1. LaZrI6 [P2/m]: HSE calculated bandgap 0.9 eV
2. HgWTe2 [P-6m2]: HSE calculated bandgap 1.5 eV
3. BaBeAsH [P4/nmm], nonmagnetic calculation: GGA-PBE calculated bandgap 0.9 eV
4. sulfohalite (Na6(SO4)2ClF): HSE calculated bandgap 6.6 eV
5. TlUO3 [Pm-3m]: HSE calculated bandgap 3.6 eV
6. Lu2AgNbO6 [Pnnm]: HSE calculated bandgap 3.9 eV
7. chalcopyrite AgInS2: r²SCANh calculated bandgap 1.5 eV [expt.: band gap 1.87 eV (tetragonal chalcopyrite)]
8. KN3 [P2/m]: HSE calculated bandgap 4.9 eV
9. NaCu2VSe4 [P1]: HSE calculated bandgap 1.6 eV
10. CsGaS2-mC16: HSE calculated bandgap 4.4 eV
11. KAsF6 [R-3]: GW (G0W0@r²SCAN) calculated bandgap 11.2 eV
12. KV2O4 [Pmmn]: r²SCANh calculated bandgap 1.1 eV
13. rhombohedral CsGeCl3: HSE calculated bandgap 2.4 eV
14. HoAgF4 [I41/amd]: HSE (remark: 4f levels left out) calculated bandgap 4.7 eV
15. K2ZnTiO4 [I-4]: r²SCANh calculated bandgap 5.1 eV
16. Hf3Nb6Se [Cmcm]: r²SCAN calculated bandgap 0.0 eV
17. Cs2Ba(O2)2 [I-42d]: r²SCAN calculated bandgap 1.7 eV
18. TiTaB4 [Immm]: r²SCAN calculated bandgap 0.0 eV
19. LiTl2AlF6 [Fm-3m]: r²SCAN calculated bandgap 4.9 eV
20. RbClO4 [P21/m]: HSE calculated bandgap 7.8 eV
21. PbFCl-type CaBrF [P4/nmm]: r²SCAN+rVV10 calculated bandgap 5.7 eV
22. ReOs8Ir [R3m]: r²SCAN calculated bandgap 0.0 eV
23. MgAu4Sn5 [R3m]: r²SCAN calculated bandgap 0.0 eV
24. RbScSe2 [C2/c]: HSE calculated bandgap 3.2 eV